Task: estimate the HSE06 result for rhombohedral MgHg<sub>3</sub>SeTe<sub>3</sub> (R3m, #160) (in the unit cell of CdHg<sub>3</sub>SeTe<sub>3</sub>).
Answer: calculated minimum direct band gap 0.655 eV

Q: What does PBEsol give for BaMgTe2 (Cm)?
A: The ⟨ε<sub>∞</sub>⟩ is 7.789 and the static refractive index n(0) averaged over directions is 2.791.

Q: What does r²SCAN+SOC give for orthorhombic Ba<sub>2</sub>PtAu (Amm2, #38)?
A: The formation energy is -0.8 eV atom⁻¹.

Q: What does WC give for trigonal YLa (P-3m1, #164) (remark: doubtful)?
A: The DOS within ~0.2 eV of E<sub>F</sub> is 1.979 states/eV per atom and the mean Fermi velocity ⟨v<sub>F</sub>⟩ is 1.933 10⁵ m/s.